Q: What does r2SCAN give for Ag2In (C2/c)?
A: The mass per unit volume is 9.68 g/cc, the decomposition energy (negative if stable) is 10 meV atom⁻¹, the E_coh per atom is 2.75 eV/atom and the total density of states (TDOS) at EF is 0.29 per eV per atom.